First-principles data

compound & system & theory & remark & result \\
\hline
Ge(111) surface with each outermost Ge atom capped by one H atom & O atom (in ClMoO2; bonded to Mo; one of 2 alike) of the adsorbed product of the step Ge-H* + MoO2Cl2 → Ge-MoO2Cl* + HCl, 0.80 nm⁻² coverage & r²SCAN ΔSCF on r²SCAN+rVV10 geometries & not checked against measurements; the product may have lower forms & O 1s BE shift, initial-state part (reference: O bonded to Mo in gas-phase MoO₂Cl₂) -0.84 eV \\
hydroxylated monoclinic HfO2(001), with 7.6 bridging OH per nm² & O atom (bonded to C) of intact adsorbed CO, coverage 0.95 per nm² & r²SCAN ΔSCF on r²SCAN+rVV10 geometries & its lab check passed, but had no case like this & initial-state contribution to the O 1s core-level shift relative to the substrate peak 3.73 eV \\